First-principles data

r²SCAN+rVV10 run on CuFe2IO6 in R3 finished: net magnetic moment μ = 0.00 Bohr magnetons per atom
PBEsol+D3(BJ) run on Mg4Si3GeN8 in P1, +2.4% uniaxial strain along [010], other dimensions held finished: computed minimum direct band gap = 3.827 eV
DFT-r2SCAN run on hexagonal Au1 Ir1 O2 in P6₃/mmc finished: effective mass of electrons = 0.61 mₑ
evGW0@r²SCAN run on monoclinic ordered SiS₀.₅Te₁.₅ in Cm finished: computed band gap = 2.00 eV
DFT-r2SCAN run on YBiO4 in P2/c finished: lattice parameter along the a axis = 5.253 angstrom, lattice parameter b = 5.510 angstrom, unit-cell parameter c = 5.468 angstrom, mass density = 7.617 g/cc, average nearest-neighbour interatomic distance = 2.091 angstrom, conventional unit cell angle β = 94.50 degrees
sX-LDA run on monoclinic Hg4 Mg1 Se4 Te2 Zn1 in Cm (remark: doubtful: it includes the strain energy of another functional's geometry) finished: mixing energy relative to MgZn₅Se₄Te₂ and MgHg₅Se₄Te₂ in the P31m structure = -3.099 meV atom⁻¹
DFT-PBEsol run on trigonal Mg1 S2 Sn1 in P3m1 (remark: without LO-TO splitting) finished: highest Γ-point phonon frequency = 327 cm^-1
PET-OMAD-S (machine-learned potential) run on rhombohedral ordered Sn₀.₅Ge₂.₅C in R3m, under biaxial strain of +0.75% in the (0001) plane finished: mean atomic volume = 18.6 Å³ per atom
r²SCAN-L run on tetragonal Hg1 Mg2 N2 in I4/mmm finished: density of states within about 0.2 eV of the Fermi energy = 0.206 states/eV per atom
MACE-MPA-0 (machine-learned potential) run on ZrPd3Au2 in Cmmm, -1% biaxial strain in the (001) plane finished: total energy per atom referenced to zero strain = 1.974 meV atom⁻¹, average in-plane stress (tensile positive) = -1.913 GPa
DD-RSH-CAM run on monoclinic Al1 Ga1 In2 Te4 in Cm finished: computed band gap = 0.94 eV
DFT-HSE06 run on rhombohedral zirconium sulfocarbide in R3m (remark: doubtful: the average over energy may be far from the value at the Fermi level itself, and can even change the other way) finished: density of states within about 0.2 eV of the Fermi energy = 0.094 states/eV per atom
DFT-r2SCAN run on orthorhombic Cl1 Cs2 I3 Sr1 in Immm finished: E_form = -2.14 eV/atom
HISS run on BaSr5S2Se4 in C2/m (remark: doubtful) finished: effective mass of electrons = 0.40 mₑ
DFT-PBEsol run on monoclinic Hf1 Nb7 Ta1 in Cm finished: density of states within about 0.4 eV of the Fermi energy = 1.385 states/eV per atom, Γ-point frequency of the computational cell's topmost phonon branch = 193.3 cm^-1, mixing energy relative to Ta₂Nb₇ and Hf₂Nb₇ in the C2/m structure = 5.427 meV atom⁻¹
PET-MAD-S 1.6 (machine-learned potential) run on rhombohedral Mg1 Se1 Te4 Zn4 in R3m, at a pressure of 1 GPa finished: mean atomic volume = 27.7 Å³ per atom